[r²SCAN] shandite-type Rh3Pb2S2: shear modulus μ = 45 GPa, modulus of elasticity = 117 GPa
[r²SCAN] TiTaCu (P4/nmm): shear modulus μ = 60 GPa, modulus of elasticity = 161 GPa